DFT results

Ge1 Pt8 (space group I4/mmm), (100) surface, 8.3 Å film
functional: r²SCAN
electronic DOS in a window of about ±0.2 eV centered on the Fermi energy: 1.211 states/eV per atom

Ni1 Rh8 (space group I4/mmm), (001) surface, 5.6 Å film
functional: r²SCAN
electronic DOS in a window of about ±0.2 eV centered on the Fermi energy: 1.628 states/eV per atom